First-principles data

Q: What does r²SCAN give for AgZrF6 (P-1)?
A: The mass per unit volume is 4.20 g/cc, the E_hull (compound itself excluded from the hull) is 70 meV atom⁻¹ and the cohesive energy Ec is 4.69 eV per atom.

Q: What does r²SCAN give for the (103) orthorhombic TaRu2 surface (Pnma)?
A: The specific surface energy is 3.03 J/m2.